Computed values

## RuNi<sub>3</sub>Si<sub>8</sub> (space group No. 69), gallium-for-silicon substitution, 1/16 substitution
HSEsol results
density of states within about 0.4 eV of the Fermi level: 0.187 states/eV per atom

## HfZrTi<sub>6</sub>Mn<sub>4</sub> (space group No. 139)
HSE06 results
density of states within about 0.4 eV of the Fermi level: 0.606 states/eV per atom
shear modulus (Hill average): 65.95 GPa
Young's modulus (Hill average): 171.6 GPa
Poisson's ratio (Hill average): 0.301
longitudinal speed of sound in a polycrystal: 5.761 km/s
transverse speed of sound in a polycrystal: 3.074 km/s

## W<sub>2</sub>Ir<sub>9</sub>Pt (space group No. 123), neutral vacant platinum site, 48-atom simulation cell
r²SCAN results
density of states within about 0.4 eV of the Fermi level: 0.624 states/eV per atom

## WIr<sub>3</sub> (space group No. 221), molybdenum-for-tungsten substitution, 1/8 substitution
vdW-DF2 results
density of states within about 0.4 eV of the Fermi level: 0.817 states/eV per atom

## HfTa<sub>5</sub>N<sub>6</sub> (space group No. 164), neutral vacant nitrogen site (site 1 of 3), 48-atom simulation cell
r²SCAN results
density of states within about 0.4 eV of the Fermi level: 0.312 states/eV per atom

## V<sub>3</sub>BC (space group No. 63)
PBEsol results
density of states within about 0.4 eV of the Fermi level: 0.447 states/eV per atom
shear modulus (Hill average): 170.6 GPa
Young's modulus (Hill average): 423.7 GPa
highest zone-centre vibration of the computed cell: 810.8 cm⁻¹
energy of mixing from V3C2 and V3B2 in the Cmcm structure: -148.3 meV/atom
Poisson's ratio (Hill average): 0.242

## ω-tungsten diboride, gold-for-tungsten substitution, 25% Au doping
r²SCAN+SOC results
density of states within about 0.4 eV of the Fermi level: 0.255 states/eV per atom

## NbWTi2C4 (space group R-3m, no. 166), neutral W vacancy defect (Vac_W), 32-atom supercell
AM05 results
density of states within about 0.4 eV of the Fermi level: 0.295 states/eV per atom

## RuPdGaAl (space group No. 47), mercury-for-gallium substitution, 1/8 substitution
r²SCAN+SOC results
density of states within about 0.4 eV of the Fermi level: 0.267 states/eV per atom

## Ba<sub>2</sub>Sr<sub>3</sub>In<sub>5</sub>Sn (space group No. 187), neutral indium-on-strontium antisite (5-fold site), 33-atom simulation cell
r²SCAN+SOC results
density of states within about 0.4 eV of the Fermi level: 0.432 states/eV per atom

## MoPd9Ag2 (space group P4/mmm)
optB88-vdW results
density of states within about 0.4 eV of the Fermi level: 0.990 states/eV per atom

## YAu<sub>2</sub>Si<sub>2</sub> (space group No. 139)
r²SCAN results
density of states within about 0.4 eV of the Fermi level: 0.236 states/eV per atom